First-principles data

| formula | symmetry | system | functional | remark | energy per atom referenced to the Pmm2-ordered phase with 60% unlike pairs [meV per atom] |
|---|---|---|---|---|---|
| InGaAlN3 | Pmm2 | Pmm2 order with 20% unlike pairs | HSE06 | doubtful: it includes the strain energy of another functional's geometry | 3.586 |